| compound | symmetry | method | result | measured |
|---|---|---|---|---|
| Hf₂MoPt | Fm3̄m, #225 | PET-OMAD-S (machine-learned potential) | shear modulus (Hill average) 77.85 GPa; Young's modulus (Hill average) 203.8 GPa; elastic constant C11 287.2 GPa; elastic constant C12 122.7 GPa; elastic constant C44 75.02 GPa; Poisson's ratio (Hill average) 0.309 | - |
| In5GaAl2O12 | P1 | MACE-MPA-0 (machine-learned potential) | shear modulus (Hill average) 68.71 GPa; Young's modulus (Hill average) 180.1 GPa; highest zone-centre vibration of the computed cell 653.8 cm⁻¹; energy of mixing from In3AlO6 and Ga3AlO6 in the R-3 structure 13.48 meV/atom; Poisson's ratio (Hill average) 0.310; longitudinal speed of sound in a polycrystal 6.339 km/s | - |
| ScYN₂ | Pmmn, #59 | DFT-PBEsol | shear modulus (Hill average) 139.2 GPa; Young's modulus (Hill average) 334.8 GPa; Poisson's ratio (Hill average) 0.203; longitudinal speed of sound in a polycrystal 8.414 km/s; transverse speed of sound in a polycrystal 5.137 km/s; elastic Debye temperature 723.1 K | - |
| Y₃HfAl₈ | P3m1, #156 | MACE-MPA-0 (machine-learned potential) | shear modulus (Hill average) 62.49 GPa; Young's modulus (Hill average) 152.1 GPa; elastic constant C11 177.1 GPa; elastic constant C12 45.16 GPa; elastic constant C13 53.02 GPa; elastic constant C33 150.8 GPa | - |
| SrMgGe | Pnma, #62 | DFT-r2SCAN | shear modulus (Hill average) 34.31 GPa; Young's modulus (Hill average) 81.67 GPa; Poisson's ratio (Hill average) 0.190; longitudinal speed of sound in a polycrystal 4.750 km/s; transverse speed of sound in a polycrystal 2.938 km/s | - |
| C4VMo7 | P3m1 | PET-OMat-S (machine-learned potential) | shear modulus (Hill average) 133.1 GPa; Young's modulus (Hill average) 338.3 GPa; highest zone-centre vibration of the computed cell 677.5 cm⁻¹; energy of mixing from CV2 and CMo2 in the P-3m1 structure -9.511 meV/atom; Poisson's ratio (Hill average) 0.271; longitudinal speed of sound in a polycrystal 7.015 km/s | - |
| Cd₄ZnS₄Se | R3m, #160 | Stillinger-Weber (force field) | shear modulus (Hill average) 40.23 GPa; Young's modulus (Hill average) 99.78 GPa; elastic constant C11 120.9 GPa; elastic constant C12 36.91 GPa; elastic constant C13 33.72 GPa; elastic constant C33 125.1 GPa | - |
| CuMg₂GaS₄ | I4̄, #82 | PET-OMAD-S (machine-learned potential) | shear modulus (Hill average) 24.26 GPa; Young's modulus (Hill average) 65.10 GPa; elastic constant C11 88.93 GPa; elastic constant C12 58.51 GPa; elastic constant C13 58.77 GPa; elastic constant C33 86.02 GPa | - |
| GaVO₄ | Cmcm, #63 | DFT-PBEsol | shear modulus (Hill average) 58.41 GPa; Young's modulus (Hill average) 147.5 GPa; Poisson's ratio (Hill average) 0.263; longitudinal speed of sound in a polycrystal 6.388 km/s; transverse speed of sound in a polycrystal 3.624 km/s | - |
| MgDyAlPb₂ | P3m1, #156 | PET-OMat-S (machine-learned potential) | shear modulus (Hill average) 20.18 GPa; Young's modulus (Hill average) 53.02 GPa; elastic constant C11 76.72 GPa; elastic constant C12 33.60 GPa; elastic constant C13 32.36 GPa; elastic constant C33 76.68 GPa | - |
| V4InZnC2 | P-6m2 | MACE-MPA-0 (machine-learned potential) | shear modulus (Hill average) 80.49 GPa; Young's modulus (Hill average) 208.9 GPa; elastic constant C11 286.9 GPa; elastic constant C12 117.0 GPa; elastic constant C13 118.5 GPa; elastic constant C33 267.4 GPa | - |
| BaSrIrNiO6 | F-43m | DFT-PBEsol | shear modulus (Hill average) 71.50 GPa; Young's modulus (Hill average) 185.9 GPa; highest zone-centre vibration of the computed cell 712.9 cm⁻¹; largest spin moment on one atom 1.694 μB; Poisson's ratio (Hill average) 0.300; longitudinal speed of sound in a polycrystal 5.681 km/s | - |
| TiAu₂Cu | P4mm, #99 | SevenNet-l3i5 (machine-learned potential) | shear modulus (Hill average) 17.45 GPa; Young's modulus (Hill average) 50.12 GPa; elastic constant C11 138.3 GPa; elastic constant C12 131.6 GPa; elastic constant C13 123.4 GPa; elastic constant C33 144.0 GPa | - |
| Mg₃CdPt₄In₄ | P4̄3m, #215 | PET-OMAD-S (machine-learned potential) | shear modulus (Hill average) 20.90 GPa; Young's modulus (Hill average) 58.16 GPa; highest zone-centre vibration of the computed cell 237.6 cm⁻¹; energy of mixing from MgPtIn and CdPtIn in the F-43m structure -2.607 meV/atom; Poisson's ratio (Hill average) 0.391; longitudinal speed of sound in a polycrystal 3.530 km/s | - |
| Ti₄RuPd | P4/mmm, #123 | PET-MAD-S 1.6 (machine-learned potential) | shear modulus (Hill average) 62.14 GPa; Young's modulus (Hill average) 161.1 GPa; elastic constant C11 221.2 GPa; elastic constant C12 83.82 GPa; elastic constant C13 106.1 GPa; elastic constant C33 159.4 GPa | - |
| GeO₂ | Ama2, #40 | DFT-r2SCAN | shear modulus (Hill average) 21.88 GPa; Young's modulus (Hill average) 53.15 GPa; Poisson's ratio (Hill average) 0.215; longitudinal speed of sound in a polycrystal 4.123 km/s; transverse speed of sound in a polycrystal 2.485 km/s | GeO2 (amorphous): Poisson's ratio 0.192, transverse speed of sound 2.21 km/s (290 K); GeO2 (amorphous, vitreous): Young's modulus 43.3 GPa (298 K); GeO2 (rutile structure, P42/mnm): shear modulus 150.8 GPa (298 K, isotropic average); GeO2 (rutile, P42/mnm): longitudinal speed of sound 8.56 km/s (298 K) |
| KLiZnTe₂ | I4̄m2, #119 | SOGGA | shear modulus (Hill average) 11.96 GPa; Young's modulus (Hill average) 30.85 GPa; elastic constant C11 57.90 GPa; elastic constant C12 7.56 GPa; elastic constant C13 12.59 GPa | - |
| BaSnV₂O₈ | P3̄m1, #164 | PET-OMat-S (machine-learned potential) | shear modulus (Hill average) 22.98 GPa; Young's modulus (Hill average) 61.49 GPa; elastic constant C11 122.7 GPa; elastic constant C12 60.52 GPa; elastic constant C13 35.90 GPa; elastic constant C33 81.50 GPa | - |
| ordered Mg₀.₈Zn₀.₂Se | R3m, #160 | PET-OMat-S (machine-learned potential) | shear modulus (Hill average) 16.68 GPa; Young's modulus (Hill average) 44.64 GPa; elastic constant C11 72.70 GPa; elastic constant C12 34.37 GPa; elastic constant C13 29.82 GPa; elastic constant C33 79.63 GPa | - |
| BaPtGa₃ | I4mm, #107 | PET-OMAD-S (machine-learned potential) | shear modulus (Hill average) 26.57 GPa; Young's modulus (Hill average) 70.36 GPa; elastic constant C11 99.85 GPa; elastic constant C12 31.56 GPa; elastic constant C13 59.34 GPa; elastic constant C33 113.9 GPa | - |
| AgGa3As2Se2 | P-4m2 | DFT (LDA) | shear modulus (Hill average) 28.18 GPa; Young's modulus (Hill average) 74.70 GPa; elastic constant C11 116.2 GPa; elastic constant C12 37.16 GPa; elastic constant C13 58.22 GPa; elastic constant C33 102.0 GPa | - |
| FeRhF₆ | R3̄, #148 | DFT-PBEsol | shear modulus (Hill average) 33.96 GPa; Young's modulus (Hill average) 76.29 GPa; elastic constant C11 69.07 GPa; elastic constant C12 -9.76 GPa; elastic constant C13 32.03 GPa; elastic constant C33 94.82 GPa | - |
| TiRhAs | F4̄3m, #216 | MACE-MPA-0 (machine-learned potential) | shear modulus (Hill average) 42.93 GPa; Young's modulus (Hill average) 117.7 GPa; elastic constant C11 203.7 GPa; elastic constant C12 126.3 GPa; elastic constant C44 46.01 GPa; Poisson's ratio (Hill average) 0.371 | - |
| MgCu2SnTe4 | I-42m | DFT-PBEsol | shear modulus (Hill average) 17.87 GPa; Young's modulus (Hill average) 47.80 GPa; elastic constant C11 63.09 GPa; elastic constant C12 42.18 GPa; elastic constant C13 41.34 GPa; elastic constant C33 65.89 GPa | - |
| Bi₂Sb₂SeSTe₄ | P2/m, #10 | PET-OMat-S+D3(BJ) (machine-learned potential) | shear modulus (Hill average) 17.90 GPa; Young's modulus (Hill average) 45.81 GPa; highest zone-centre vibration of the computed cell 184.0 cm⁻¹; energy of mixing from BiSbSeTe2 and BiSbSTe2 in the P2/m structure 4.930 meV/atom; Poisson's ratio (Hill average) 0.280 | - |
| Zr2CoSi2 | Immm | MACE-MPA-0 (machine-learned potential) | shear modulus (Hill average) 95.83 GPa; Young's modulus (Hill average) 237.6 GPa; Poisson's ratio (Hill average) 0.239; longitudinal speed of sound in a polycrystal 6.741 km/s; transverse speed of sound in a polycrystal 3.945 km/s; elastic Debye temperature 516.3 K | - |
| BaSr₂CdTe₄ | P2/m, #10 | MACE-MPA-0 (machine-learned potential) | shear modulus (Hill average) 7.95 GPa; Young's modulus (Hill average) 22.07 GPa; Poisson's ratio (Hill average) 0.388; longitudinal speed of sound in a polycrystal 2.890 km/s; transverse speed of sound in a polycrystal 1.237 km/s; elastic Debye temperature 124.5 K | - |
| Hf₂Si₃C₅ | Imm2, #44 | DFT-PBEsol | shear modulus (Hill average) 130.3 GPa; Young's modulus (Hill average) 322.3 GPa; Poisson's ratio (Hill average) 0.236; longitudinal speed of sound in a polycrystal 7.105 km/s; transverse speed of sound in a polycrystal 4.174 km/s; elastic Debye temperature 617.0 K | - |
| CdInPTe | R3m, #160 | DFT-PBEsol | shear modulus (Hill average) 20.54 GPa; Young's modulus (Hill average) 54.37 GPa; elastic constant C11 81.89 GPa; elastic constant C12 35.44 GPa; elastic constant C13 32.91 GPa; elastic constant C33 96.47 GPa | - |
| LaYAuZn | F4̄3m, #216 | PET-OMat-S (machine-learned potential) | shear modulus (Hill average) 20.36 GPa; Young's modulus (Hill average) 55.12 GPa; elastic constant C11 86.94 GPa; elastic constant C12 50.57 GPa; elastic constant C44 21.96 GPa; Poisson's ratio (Hill average) 0.353 | - |
| SrMgLa₂ | Pmm2, #25 | PET-OMat-S (machine-learned potential) | shear modulus (Hill average) 9.99 GPa; Young's modulus (Hill average) 25.64 GPa; Poisson's ratio (Hill average) 0.284; longitudinal speed of sound in a polycrystal 2.746 km/s; transverse speed of sound in a polycrystal 1.509 km/s; elastic Debye temperature 150.4 K | - |
| Na₃TaO₄ | C2/m, #12 | DFT-PBEsol | shear modulus (Hill average) 54.87 GPa; Young's modulus (Hill average) 134.8 GPa; highest zone-centre vibration of the computed cell 705.9 cm⁻¹; Poisson's ratio (Hill average) 0.229; longitudinal speed of sound in a polycrystal 5.320 km/s; transverse speed of sound in a polycrystal 3.154 km/s | - |